Computed values

Formula; System; Functional; Remark; Reaction energy (from the separated reactants to the separated products) [eV]
aminated monoclinic HfO2(001), with 3.8 bridging NH2 and 3.8 bridging OH per nm²; reaction O-H* + MoOCl4 → O-MoOCl3* + HCl, 1.06 nm² cell; HSE06-D3(BJ)//r²SCAN+rVV10; "not checked against measurements; the slab has a lower form"; -0.47